Calculated properties

formula; space group; theory; result
Nb2O(PO4)2; Cmce; DFT-r2SCAN; bulk modulus B 166 GPa
Np3ZrP4; Cmmm; DFT-r2SCAN; V/N 22 Å³ per atom
TaNb14Pt; Cmmm; DFT-r2SCAN; "closest Nb–Nb contact distance 2.79 Å; Ta–Nb nearest-neighbor distance 2.80 Å; Nb–Pt nearest-neighbor distance 2.82 Å"
Rh4Zn; I4/m; DFT-r2SCAN; "ε″ (interband, 3 eV) 15; ε″ (interband, 5 eV) 5.5"
Sr3Fe2ScO9; P-3m1; r²SCAN+U; net spin moment 0.5 μ_B/atom
SrCu6Sb4; P-6; DFT-r2SCAN; V/N 19 Å³ per atom
CsNa(BF4)2; R-3; DFT-r2SCAN; "magnitude of the Na quadrupole coupling constant 0.241 MHz; highest Na NQR frequency 0.121 MHz; EFG Vzz (B) 0.06 ×10²¹ V/m²; ηQ(B) 0.00; magnitude of the B quadrupole coupling constant 0.059 MHz; highest B NQR frequency 0.029 MHz"
Ba4AuN; Cmcm; DFT-r2SCAN; "elastic stiffness C11 22.0 GPa; elastic stiffness C12 7.9 GPa; elastic stiffness C13 13.1 GPa; elastic stiffness C22 20.9 GPa; elastic stiffness C23 12.8 GPa; elastic stiffness C33 26.5 GPa"